Computed values

diamond cubic Si (Fd-3m), interstitial ruthenium atom, net magnetization 1 μB (q = +1), 2 μB (q = 0); HISS; mass-weighted lattice relaxation ΔQ between the +1 and 0 charge states 0.75 amu^½ Å; maximum ionic displacement between the +1 and 0 charge states 0.04 Å
hexagonal GeO2, magnesium-for-germanium substitution, net magnetization 1 μB (q = +1), 0 μB (q = 0); r²SCAN (remark: it has rearranged away from the named sites; the same atoms are lower as another defect); mass-weighted lattice relaxation ΔQ between the +1 and 0 charge states 2.79 amu^½ Å; maximum ionic displacement between the +1 and 0 charge states 0.26 Å
A-type La2O3, nickel-for-lanthanum substitution, net magnetization 4 μB (q = +1), 3 μB (q = 0); DD-r2SCAN (remark: the same atoms are lower as another defect); mass-weighted lattice relaxation ΔQ between the +1 and 0 charge states 3.58 amu^½ Å; maximum ionic displacement between the +1 and 0 charge states 0.23 Å
wurtzite AlN, complex formed by a carbon-for-nitrogen substitution and an aluminum vacancy, spin magnetic moments of 1 and 0 μB in charge states +1 and 0, respectively, metastable in charge state +1; HSE (remark: it has rearranged away from the named sites; one charge is never the lowest (negative U); the same atoms are lower as another defect); mass-weighted lattice relaxation ΔQ between the +1 and 0 charge states 1.74 amu^½ Å; maximum ionic displacement between the +1 and 0 charge states 0.18 Å
HfSiO4 (I4_1/amd), tin-for-hafnium substitution, net magnetization 1 μB (q = -1), 0 μB (q = -2); DD-r2SCAN (remark: one charge is never the lowest (negative U)); mass-weighted lattice relaxation ΔQ between the -1 and -2 charge states 2.20 amu^½ Å; maximum ionic displacement between the -1 and -2 charge states 0.12 Å
beta-Si3N4, complex formed by an oxygen-for-nitrogen substitution and a nitrogen vacancy, N sites with 3 Si ligands, mean bond length 1.73 Å, and 3 Si ligands, mean bond length 1.74 Å, net spin moment 1 μB when the charge is +1 and 0 μB when it is 0; HISS (remark: one charge is never the lowest (negative U)); mass-weighted lattice relaxation ΔQ between the +1 and 0 charge states 1.71 amu^½ Å; maximum ionic displacement between the +1 and 0 charge states 0.18 Å
wurtzite ZnO (P6_3mc), phosphorus-for-oxygen substitution, net magnetization 1 μB (q = +4), 0 μB (q = +3); HSE (remark: it has rearranged away from the named sites; one charge is never the lowest (negative U); the same atoms are lower as another defect; an unsure charge correction); mass-weighted lattice relaxation ΔQ between the +4 and +3 charge states 9.47 amu^½ Å; maximum ionic displacement between the +4 and +3 charge states 1.00 Å
4H-SiC (P63mc), Mg on Si's site next to a vacancy of Si, on the quasi-cubic site of Si and the quasi-cubic site of Si, net spin 0 μB at charge 0 and 1 μB at charge -1, in a metastable form at charge -1; HSE (remark: the same atoms are lower as another defect; the spin is unsure; may be a broken-symmetry spin state); mass-weighted lattice relaxation ΔQ between the 0 and -1 charge states 0.89 amu^½ Å; maximum ionic displacement between the 0 and -1 charge states 0.11 Å